According to r2SCAN+rVV10, tris(acetylacetonato)iridium adsorbed on a full inhibitor layer of (dimethylamino)trimethylsilane (bound by SiMe3(NMe2) + H* → SiC3H9* + C2H7N; 0.7 per nm²) on methylated amorphous SiO$_{2}$ as a model for SiOCH, with 2.8 Si–CH$_{3}$ nm⁻² and 1.4 OH nm⁻² (lateral cell area: 1.45 nm²) (remark: not checked against measurements; crowded by its periodic images; one patch of a glass that a learned potential made; the slab may have a lower form) has a molecular adsorption energy (negative if bound) of -0.98 eV.
At the r²SCAN level, a Zn atom (bonded to 4 O; 3.22 Å from the defect) at an O vacancy holding one H (charge -1; as H on metal; the missing O was bonded to 2 In and 1 Ga; nearest metals Ga at 1.5 Å, In at 1.8 Å, In at 2.3 Å, Zn at 3.1 Å and Zn at 3.2 Å) in a-InGaZnO$_{4}$ obtained at a quenching rate of 3 K ps⁻¹ (remark: not checked against measurements; a learned potential made the glass; it may ionize in a larger cell; metals trap two of the electrons, and in HSE06 such forms are almost never as stable as charge +1; without the cell's charged background, about 0.2 eV higher per unit of positive charge; with the core hole its sign may differ) shows a Zn 1s BE shift (initial state only) vs. mean Zn BE of the defect-free film of 0.09 eV and a Zn 1s binding energy shift without final-state effects, relative to the same atom in the absence of the defect of -0.19 eV.
According to GGA-PBEsol, the band of the C-C stretch of CH bonded to two C and Ru (mixed with the bend of CH bonded to two C and Ru; the 3rd highest in wavenumber of 4 such; one mode per cell) at the reacting site after the step aniline → NHPh* + H* (aniline dissociates at a bond to H) on Ru(0001) with no preadsorbed species (lateral cell size 1.0 nm²) (remark: the product may have lower forms) has a mean bond length ⟨r⟩ of the stretching bonds of 1.442 angstrom.
At the rev-vdW-DF2 level, the band of the bend of OH bonded to two Hf (the lower in wavenumber of 2 such; 2 modes per cell) at the reacting site before the step O-H* + Hf(OMe)4 → O-Hf(OMe)3* + MeOH on hydroxylated monoclinic HfO2(-111), with 2.3 terminal OH and 2.3 bridging OH per nm² (1.3 nm² cell) (remark: such values missed their lab check in r2SCAN+rVV10) shows a mean harmonic wavenumber weighted by IR intensity of 939 cm⁻¹.